Calculated properties

| Crystal | Method | Remark | Result |
|---|---|---|---|
| interface between crystalline V3ScN4 and a-Al2O3 | r2SCAN with HSE06 band edges | a learned potential made the glass; doubtful | hole barrier 4.633 eV |
| largely disordered La3Mo on amorphous HfSiO4 with 2 O/nm² between them | r2SCAN | a learned potential made the glass; this method failed its lab check | effective work function 3.520 eV |